At the LDA level, NbTaCo (Imma) (keeping the NbTaV lattice) shows a density of electronic states g(E) within roughly 0.2 eV on either side of the Fermi level of 1.510 states/eV per atom and a maximum spin magnetic moment on a single atom of 0.000 μ_B.
According to rev-vdW-DF2, Te2Se (Cmcm) has an average volume per atom of 31.4 A^3/atom.
According to PBEsol, Ca2Y4Pt5Au (I4/mmm) has a density of electronic states g(E) within roughly 0.4 eV on either side of the Fermi level of 0.513 states/eV per atom and an E_mix (ref. CaY2Au3 and CaY2Pt3, both P4/mmm) of 8.686 meV/atom.
According to r2SCAN, CaZn2GeSi (I-4m2) has a density of electronic states g(E) within roughly 0.2 eV on either side of the Fermi level of 0.165 states/eV per atom, a direction-averaged ωp of 5.503 eV, an in-plane Drude plasma frequency of 6.617 eV, a ħω_p,c of 1.807 eV, a ⟨ρλ⟩ (orientational average) of 17.89 10⁻¹⁶ Ω m² and a bulk resistivity × MFP, basal plane of 12.47 10⁻¹⁶ Ω m².
At the LDA level, YHTe2 (P21/m) (remark: doubtful: it includes the strain energy of another functional's geometry) shows a ΔHf of -0.78 eV/atom.
According to r2SCAN, Al2In2N2PAs (Pmm2) (biaxially strained by +2% in the (100) plane, cell otherwise fixed) has a mean nearest-neighbour distance of 2.174 angstrom, a shortest Al–neighbor distance in the first coordination shell of 2.015 angstrom and a longest Al bond length in the first coordination shell of 2.019 angstrom.
According to PBEsol, Ti3N4 (R-3m) has a shear modulus (VRH average) of 71.44 GPa, a Hill Young's modulus EH of 194.7 GPa, a second-order elastic constant C11 of 404.7 GPa, a second-order elastic constant C12 of 212.2 GPa, a second-order elastic constant C13 of 151.5 GPa and a second-order elastic constant C33 of 316.9 GPa.
According to PBEsol+D3(BJ), β-SrSi2 (I41/amd) has a density of electronic states g(E) within roughly 0.2 eV on either side of the Fermi level of 0.305 states/eV per atom.